crystal, space group, theory, remark, alloy formation enthalpy from the P-6m2 parent compounds TiO and TiSe [meV atom⁻¹]
hexagonal Ti6Se5O, P-62m, BEEF-vdW, doubtful: the cell and its end members may not have kept one structure, 155.8